DFT results

We ran HSE06 on Mo substituting for Ta in Ti3TaRu2 (P4/mmm) (1 in 4) and found that its substitutional energy is 0.21 eV. We ran r²SCAN+D4 on a Ga-for-Hg substitution (Ga$_\text{Hg}$) in HgCd$_{5}$SeTe$_{5}$ (P3m1) (1 out of 4) (remark: doubtful: it includes the strain energy of another functional's geometry) and found that its substitutional energy is 0.27 eV. When a Tl-for-Al substitution (Tl$_\text{Al}$) in calcium gold aluminum germanide (Ca$_{3}$AuAl$_{3}$Ge$_{2}$) (P31m) (1 out of 9) is calculated with r²SCAN+SOC (remark: doubtful: it includes the strain energy of another functional's geometry), the substitutional energy is 0.60 eV. When a Sr-for-Lu substitution (Sr$_\text{Lu}$) in barium lutetium tungsten oxide (Ba$_{2}$LuWO$_{6}$) (Fm$\bar{3}$m) (1 out of 4) is calculated with PBEsol, the substitutional energy is 1.88 eV. When a Cd-for-Au substitution (Cd$_\text{Au}$) (5-fold site) in barium gold copper arsenide (Ba$_{2}$Au$_{3}$CuAs$_{4}$) (C222) (1 out of 9) is calculated with r²SCAN+SOC (remark: doubtful: it includes the strain energy of another functional's geometry), the substitutional energy is 0.23 eV. We ran r2SCAN on a Pb-for-Sn substitution (Pb$_\text{Sn}$) in barium titanium tin oxide (Ba$_{3}$TiSn$_{2}$O$_{9}$) (P$\bar{3}$m1) (1 out of 4) and found that its substitutional energy is 2.89 eV. We ran PET-OMAD-S (machine-learned potential) on a Ga-for-Sn substitution (Ga$_\text{Sn}$) (next to 3 In, 4 Ni and 2 Rh) in intermetallic RhNi$_{5}$In$_{3}$Sn$_{3}$ (Pmm2) (1 out of 6) and found that its substitutional energy is -0.07 eV. When a Ru-for-In substitution (Ru$_\text{In}$) (site 5 of 6) in ordered In$_{0.75}$Al$_{0.25}$P$_{0.625}$Sb$_{0.375}$ (Pm) (1 out of 12) is calculated with r2SCAN, the substitutional energy is 1.72 eV. When a Sb-for-Se substitution (Sb$_\text{Se}$) in B1 CdSe (1 out of 27) is calculated with PBEsol (remark: doubtful), the substitutional energy is 1.67 eV. We ran r2SCAN on a Hg-for-Cu substitution (Hg$_\text{Cu}$) in stannite ZnCu$_{2}$GeTe$_{4}$ (1 out of 8) and found that its substitutional energy is 0.55 eV. We ran vdW-DF3-opt2 on an Au-for-Pt substitution (Au$_\text{Pt}$) (site 1 of 5) in intermetallic VPt$_{14}$Zn (P4/mmm) (1 out of 28) (remark: doubtful: it includes the strain energy of another functional's geometry) and found that its substitutional energy is 0.02 eV. When a Pb-for-Ag substitution (Pb$_\text{Ag}$) (next to 10 Ag and 2 Sn) in intermetallic Ag$_{5}$Sn (R32) (1 out of 20) is calculated with N12 (remark: doubtful: it includes the strain energy of another functional's geometry), the substitutional energy is 0.43 eV. We ran PBEsol on a C-for-N substitution (C$_\text{N}$) (next to 3 Mg and 3 Ta) in magnesium tantalum manganese nitride (Mg$_{4}$Ta$_{3}$MnN$_{8}$) (R$\bar{3}$m) (1 out of 16) and found that its substitutional energy is 2.26 eV. We ran BEEF-vdW on a Zn-for-Cu substitution (Zn$_\text{Cu}$) in intermetallic Hf$_{3}$Cu (P4/mmm) (1 out of 8) (remark: doubtful: it includes the strain energy of another functional's geometry) and found that its substitutional energy is 0.03 eV. We ran LDA on a Na-for-Ti substitution (Na$_\text{Ti}$) in C15 Co$_{2}$Ti (Fd$\bar{3}$m) (1 out of 8) (remark: doubtful: it includes the strain energy of another functional's geometry) and found that its substitutional energy is 2.92 eV. When Cr substituting for Si in A15 Nb3Si (Pm-3n) (1 in 8) is calculated with PET-OMat-S (machine-learned potential), the substitutional energy is 1.61 eV. When a Ge-for-Si substitution (Ge$_\text{Si}$) (next to 6 Co, 1 Fe and 6 Si) in iron cobalt silicide (FeCo$_{3}$Si$_{4}$) (R3) (1 out of 16) is calculated with PBEsol, the substitutional energy is 1.00 eV. When Zn substituting for Mn in ZrMnGe2 (P4/nmm) (1 in 8) is calculated with PBEsol, the substitutional energy is 0.48 eV. When a Re-for-Si substitution (Re$_\text{Si}$) in tetragonal YSi$_{2}$ (1 out of 20) is calculated with PBEsol, the substitutional energy is 0.39 eV. When Ba substituting for Y (site 2 of 2) in CaY2ZrO6 (R3) (1 in 8) is calculated with optB88-vdW (remark: doubtful: it includes the strain energy of another functional's geometry), the substitutional energy is 4.47 eV. When a Te-for-Ca substitution (Te$_\text{Ca}$) in CaGeO$_{3}$ perovskite (Pnma) (1 out of 8) is calculated with HSE06, the substitutional energy is 8.82 eV. When Zn substituting for Al (next to 4 P) in InAl3P3Sb (R3m) (1 in 12) is calculated with r²SCAN+D3(BJ)-ATM, the substitutional energy is 0.86 eV. When Cl substituting for Te in Cu2HgGeSe2Te2 (C2) (1 in 8) is calculated with PBEsol, the substitutional energy is -0.12 eV. When a K-for-Na substitution (K$_\text{Na}$) in NaC$_{2}$O$_{2}$ (P2$_{1}$/c) (1 out of 8) is calculated with r2SCAN, the substitutional energy is 0.02 eV. We ran r²SCAN+SOC on a B-for-C substitution (B$_\text{C}$) in Hf$_{4}$SiC$_{2}$ (P2$_{1}$/m) (1 out of 8) (remark: doubtful: it includes the strain energy of another functional's geometry) and found that its substitutional energy is 1.03 eV. We ran PBEsol on a La-for-Hf substitution (La$_\text{Hf}$) in hafnium sulfide (Hf$_{2}$S) (P6$_{3}$/mmc) (1 out of 16) and found that its substitutional energy is 1.43 eV. We ran SevenNet-l3i5 (machine-learned potential) on Cd substituting for Zn in FeZn2Al6 (P31m) (1 in 12) and found that its substitutional energy is 0.51 eV. We ran LDA on a Si-for-P substitution (Si$_\text{P}$) (next to 4 Al) in ordered In$_{0.25}$Ga$_{0.25}$Al$_{0.5}$P (P222$_{1}$) (1 out of 16) (remark: doubtful: it includes the strain energy of another functional's geometry) and found that its substitutional energy is 2.46 eV. We ran r2SCAN on Mg substituting for Na (site 1 of 3) in Na2ZrSe3 (C2/m) (1 in 12) and found that its substitutional energy is 0.82 eV. When an I-for-S substitution (I$_\text{S}$) (site 2 of 6) in W$_{3}$NbS$_{6}$Te$_{2}$ (P3m1) (1 out of 18) is calculated with MACE-MPA-0 (machine-learned potential) (remark: doubtful: it includes the strain energy of another functional's geometry), the substitutional energy is 1.63 eV. When Hg substituting for In in YTl2InBr6 (R3) (1 in 4) is calculated with PBEsol, the substitutional energy is 1.27 eV. When a S-for-O substitution (S$_\text{O}$) (site 1 of 2) in sodium indium oxide (Na$_{5}$InO$_{4}$) (Pmmn) (1 out of 16) is calculated with r2SCAN (remark: doubtful), the substitutional energy is 1.25 eV.